At the r2SCAN on HSE06 geometries level, a substitutional Cu impurity at the Hf site in baddeleyite-type HfO2 (charge -2, spin 1/2, about C1 symmetry, nucleus: O with 1 Cu at 1.93 Å and 2 Hf at 2.01 to 2.08 Å, 1.93 Å from the atom with the most spin) (remark: in a test radical the isotropic part was over 25% off the all-electron value) shows an isotropic part of the ¹⁷O hyperfine tensor of -50.6 MHz and a ¹⁷O anisotropic HFCC A_aniso (A∥ = A_iso + 2A_aniso) of -14.6 MHz.

At the r²SCAN level, a Zn atom (neighbours O at 1.92 and 1.93 Å; H at 1.64 and 1.65 Å; nearest metal In at 2.85 Å; 1.54 Å from the defect) at an O vacancy holding two H (charge 0; as two H on metals; the missing O was bonded to 1 In, 1 Ga and 1 Zn; nearest metals Zn at 1.5 Å, Ga at 2.0 Å, In at 2.2 Å, Ga at 2.8 Å and Zn at 3.7 Å) in amorphous In-Ga-Zn-O (In:Ga:Zn = 2:1:1) (remark: such values missed their lab check; a learned potential made the glass; the sign means little, as η is near 1) shows an electric quadrupole interaction constant C_Q(⁶⁷Zn) of 20.3 MHz and an asymmetry parameter η of the electric field gradient tensor of 0.99.

According to r²SCAN, a substitutional Ag impurity at the Si site in TaSi2 in P6222 has an Ag Bader charge of -0.54 e, an Ag site moment, m(Ag) of 0.0 μ_B, a relaxation volume ΔV_rel of 7.0 Å³, a nearest Ag–Si separation of 2.57 Å and a nearest Ag–Ta separation of 2.71 Å.

According to transition-state theory on optB88-vdW//r2SCAN+rVV10, the reaction O-H* + Ru(tmm)(CO)3 → O-Ru(CO)3(tmm·H)* (Ru(tmm)(CO)3 = tricarbonyl(trimethylenemethane)ruthenium) at a full inhibitor layer of aniline (bound by aniline → C6H6N* + H*; 1.4 per nm²) on dehydrated surface of amorphous SiO2 bearing strained, exposed Si centers and 1.4 free OH groups per square nanometer (surface cell area 1.45 nm², p = 10 Pa) (remark: not checked against measurements; a higher saddle may lie on the way; an unconfirmed saddle; one patch of a glass that a learned potential made; the product can fall back, so it assumes a further step that takes 1 s; the slab has a lower form; with estimated vibrations) has a log₁₀ of the net reaction rate per surface site (s⁻¹) at 150 °C, side reactions ignored of -5.8, a log₁₀ of the net reaction rate per surface site (s⁻¹) at 250 °C, side reactions ignored of -7.2 and a log₁₀ of the net reaction rate per surface site (s⁻¹) at 350 °C, side reactions ignored of -8.3.

According to PBE0-D3(BJ), the gas-phase reaction WO2HF → WO2 + HF (remark: not checked against measurements) has a reaction enthalpy change, ΔH_rxn (298 K) of 373.9 kJ/mol and an entropy of reaction at 298 K and 1 bar of 138 J/(mol K).

At the binary-encounter-Bethe (BEB) theory on Hartree-Fock orbitals with an ωB97M-V threshold level, gaseous GeCl(NH2) (name: amidochlorogermanium) (remark: not checked against measurements) shows a total electron-impact ionization cross section at 10 eV of 0.00662 Å², a total electron-impact ionization cross section at 12 eV of 0.421 Å², a total electron-impact ionization cross section at 15 eV of 1.74 Å², a total electron-impact ionization cross section at 20 eV of 3.90 Å², a total electron-impact ionization cross section at 30 eV of 6.74 Å² and a total electron-impact ionization cross section at 50 eV of 8.85 Å².

According to ωB97M-V/SMD//B3LYP-D4, the Br2-induced oxidation in water of the In–P linkage in an InCl2(H2O)–PH2 cluster representing InP (stepwise oxidative pathway, 1 M etchant, 3 added explicit waters) (remark: this method missed its lab check; the vibrations don't confirm a saddle; includes the metal's uptake of water; the metal may hold too few waters) has an electronic energy change from the isolated reactants to transition state 2 (In-P bond dissociation) of -229.5 kJ/mol.

At the PBEsol level, a Cu self-adatom on Cu(100) with 25 at.% Ta in the outermost layer (remark: the same calculation in r2SCAN+rVV10 missed its lab check on metal adatoms; the adatom is partly embedded, or the surface buckles under it; the added element's arrangement is assumed) shows an adatom adsorption energy, E_ads = E(slab+atom) − E(slab) − E(atom) of -4.428 eV.